First-principles data

hexagonal Al$_{5}$Co$_{2}$ (P6$_{3}$/mmc, No. 194) was studied in r2SCAN+rVV10, where its E$_{coh}$ equals 4.50 eV atom⁻¹.

KCu4AsS4 (P21) was studied in PBE+D3, where its lattice parameter a equals 6.433 Å, its lattice parameter b equals 6.293 Å, its c equals 9.436 Å and its lattice angle β equals 102.03 degrees.

Within LAK, cubic EuO$_{3}$Ti (Pm$\bar{3}$m, No. 221) is found to have a ΔE$_{f}$ of -3.4 eV atom⁻¹.

orthorhombic CCsNS (Pnma, No. 62) was studied in B3LYP (remark: it relaxed far from the starting structure), where its calculated smallest direct gap equals 5.30 eV.